DFT results

Compound	Space group	Case	Method	Density of states N(E) averaged over approximately E_F ± 0.2 eV [states/eV per atom]
InAsS₄	No. 10	freestanding sheet, 1-layer	PBE	0.347